At the r²SCAN level, a neutral yttrium vacancy defect (site 3 of 3) in Y4S3O4 [Amm2, orthorhombic] (33 atoms/cell) shows a M_tot per cell of 0.995 μ_B and a largest on-site spin moment of 0.151 μ_B. According to HSE, silicon-site rhodium in zinc-blende SiGe (substitution level 1/16) (remark: doubtful) has a M_tot per cell of 0.500 μ_B and a largest on-site spin moment of 0.185 μ_B. According to r²SCAN, vanadium-site platinum in tetragonal LaVO4 (25% Pt doping) has a M_tot per cell of 1 μ_B and a largest on-site spin moment of 0.335 μ_B. According to GGA-PBEsol, Bi substituting for Se in CdHg3Se4 [I-42m] (1 in 16) (remark: doubtful: the moment doesn't fit the electron count, so bands are partly filled on this k-mesh) has a M_tot per cell of 0.749 μ_B and a largest on-site spin moment of 0.170 μ_B. At the HSE level, cobalt-site iridium (site 1 of 2) in BaCoO3 [R-3m, rhombohedral] (substitution level 1/6) shows a M_tot per cell of 10 μ_B and a largest on-site spin moment of 3.149 μ_B. At the AM05 level, phosphorus-site germanium (site 2 of 2) in GaAl5N4P2 [Cm, monoclinic] (substitution level 1/8) (remark: doubtful) shows a M_tot per cell of 0.333 μ_B and a largest on-site spin moment of 0.070 μ_B. According to GGA-PBEsol, neutral interstitial copper in KH3Cu2S2O10 [C2/m, monoclinic] (36 atoms/cell) has a M_tot per cell of 3 μ_B and a largest on-site spin moment of 0.552 μ_B. According to PBEsol+SOC, oxygen-site carbon (4-fold site) in high-pressure clinoenstatite (MgSiO3) (8.33% C doping) has a M_tot per cell of 2 μ_B, a largest on-site spin moment of 0.778 μ_B and a max. abs. orbital moment on a single atom of 0.000 μ_B. At the GGA-PBEsol level, barium-site lutetium (6-fold site) in Ba3MoO6 [C2/m, monoclinic] (substitution level 1/12) (remark: doubtful: the moment doesn't fit the electron count, so bands are partly filled on this k-mesh) shows a M_tot per cell of 0.778 μ_B and a largest on-site spin moment of 0.190 μ_B. At the r²SCAN level, a neutral tantalum vacancy defect in LaTaN2O [Pmc21, orthorhombic] (40 atoms/cell) shows a M_tot per cell of 5 μ_B and a largest on-site spin moment of 0.954 μ_B. At the GGA-PBEsol level, a neutral strontium vacancy defect in Cs2SrCdCl6 [Fm-3m, cubic] (40 atoms/cell) shows a M_tot per cell of 1.988 μ_B and a largest on-site spin moment of 0.166 μ_B. At the r²SCAN+rVV10 level, selenium-site bismuth in PbB2Se4 [I422, tetragonal] (substitution level 1/16) shows a M_tot per cell of 1 μ_B and a largest on-site spin moment of 0.168 μ_B. At the r²SCAN level, a neutral Mn vacancy in Ag2MnGeS4 [I-4] (32-atom cell) shows a M_tot per cell of 3 μ_B and a largest on-site spin moment of 4.354 μ_B. At the DFT-LDA level, a neutral yttrium vacancy defect in YScGa2N4 [P2/m, monoclinic] (32 atoms/cell) (remark: doubtful: the moment doesn't fit the electron count, so bands are partly filled on this k-mesh) shows a M_tot per cell of 2.558 μ_B and a largest on-site spin moment of 0.218 μ_B. At the DFT-LDA level, a neutral phosphorus vacancy defect (site 1 of 7) in InGa4Al2P7 [R3m, rhombohedral] (42 atoms/cell) (remark: doubtful) shows a M_tot per cell of 0.249 μ_B and a largest on-site spin moment of 0.052 μ_B. At the DFT-LDA level, Ba substituting for Rb in Rb2LiAlH6 [Fm-3m] (1 in 8) (remark: doubtful) shows a M_tot per cell of 0.370 μ_B and a largest on-site spin moment of 0.017 μ_B. At the r²SCAN level, a neutral Ba vacancy in BaTi5O11 [P21/c] (68-atom cell) (remark: doubtful) shows a M_tot per cell of 2 μ_B. According to vdW-DF-cx, Ge substituting for Al in Pb2AlTaO6 [R-3] (1 in 4) (remark: doubtful: the moment doesn't fit the electron count, so bands are partly filled on this k-mesh) has a M_tot per cell of 0.777 μ_B and a largest on-site spin moment of 0.098 μ_B. According to WC, neutral cadmium on the gallium site in CdGa2SiO6 [P-3m1, trigonal] (40 atoms/cell) (remark: doubtful) has a M_tot per cell of 0.376 μ_B and a largest on-site spin moment of 0.126 μ_B. At the r²SCAN level, a neutral oxygen vacancy defect (4-fold site) in Li2BaMnV2O8 [P-3, trigonal] (42 atoms/cell) shows a M_tot per cell of 15 μ_B and a largest on-site spin moment of 4.267 μ_B. According to r²SCAN, germanium-site indium in Ni2GeO4 [I41/amd, tetragonal] (substitution level 1/4) has a M_tot per cell of 15 μ_B and a largest on-site spin moment of 1.632 μ_B. At the r²SCAN level, manganese-site iron in K6MnTe4 [P63mc, hexagonal] (substitution level 1/4) shows a M_tot per cell of 19 μ_B and a largest on-site spin moment of 4.519 μ_B. At the TM level, germanium-site aluminum (site 1 of 5) in Sn5Ge5Si2 [P3m1, trigonal] (substitution level 1/15) (remark: doubtful) shows a M_tot per cell of 0.337 μ_B and a largest on-site spin moment of 0.023 μ_B. At the TASK level, thallium-site mercury in Tl3NbS4 [I-43m, cubic] (8.33% Hg doping) shows a M_tot per cell of 0.991 μ_B and a largest on-site spin moment of 0.354 μ_B. According to TASK, vanadium-site lead (site 1 of 2) in Cs2NaVF6 [R-3m, rhombohedral] (substitution level 1/4) has a M_tot per cell of 5 μ_B and a largest on-site spin moment of 1.914 μ_B. At the optB88-vdW level, germanium-site tantalum in rutile GeO2 (substitution level 1/8) (remark: doubtful: the moment doesn't fit the electron count, so bands are partly filled on this k-mesh) shows a M_tot per cell of 0.807 μ_B and a largest on-site spin moment of 0.516 μ_B. At the TASK level, B substituting for Si (site 1 of 2) in α-SrSiO3 [C2/c] (1 in 6) shows a M_tot per cell of 1 μ_B and a largest on-site spin moment of 0.431 μ_B. At the DFT-LDA level, a neutral silicon vacancy defect (site 2 of 6) in SnSi6 [C2/m, monoclinic] (42 atoms/cell) (remark: doubtful) shows a M_tot per cell of 0.348 μ_B and a largest on-site spin moment of 0.048 μ_B. According to DFT-LDA, neutral gold on the cesium site in Cs2AuMnBr6 [I4/mmm, tetragonal] (30 atoms/cell) has a M_tot per cell of 11.99 μ_B and a largest on-site spin moment of 3.784 μ_B. At the r²SCAN level, Ni substituting for V in scheelite-type YVO4 [I41/a] (10% Ni) (remark: doubtful: the cells may be in different spin or electronic states, so their differences needn't come from the stated change) shows a M_tot per cell of 3 μ_B and a largest on-site spin moment of 1.471 μ_B. At the BLYP level, oxygen-site silicon (6-fold site) in Ba3SrNb2O9 [P-3m1, trigonal] (substitution level 1/18) (remark: doubtful: the moment doesn't fit the electron count, so bands are partly filled on this k-mesh) shows a M_tot per cell of 0.625 μ_B and a largest on-site spin moment of 0.145 μ_B. According to r²SCAN+D3(BJ), sulfur-site arsenic (4-fold site) in BiSbOS2 [Cmme, orthorhombic] (substitution level 1/12) (remark: doubtful) has a M_tot per cell of 0.250 μ_B and a largest on-site spin moment of 0.047 μ_B.